| Crystal | Space group | Case | Theory | Remark | Isotropic HFCC for ¹³C [MHz] | b(¹³C) (where A∥ = a + 2b) [MHz] | net spin within the atom's Voronoi cell [electrons] |
|---|---|---|---|---|---|---|---|
| 4H-SiC | P6_3mc | (H_i–B_C) defect complex, 4H polytype, charge -1, spin 1/2, on the quasi-cubic site of C, about Cs symmetry, nucleus: C with 4 Si at 1.87 to 1.89 Å, 3.4 Å from the atom with the most spin, mean of 2 alike | DD-PBE0 on HSE06 geometries | this charge is never the stable one | 35.6 | 0.38 | 0.008 |